crystal & theory & W–F interatomic distance for the bond that reacts in the first reactant [Å] & W–F Mayer bond order in the first reactant (reacting bond) & Hirshfeld atomic charge on tungsten in reactant 1 [e] & H–Si bond length (reacting bond, second reactant) [Å] & Mayer bond order of the reacting H-Si bond in the second reactant \\
\hline
gas-phase silylation reaction WOF$_4$ + SiHCl$_3$ → WO(SiCl$_3$)F$_3$ + HF & ωB97X-D3(BJ) & 1.85 & 1.02 & 1.01 & 1.47 & 0.94 \\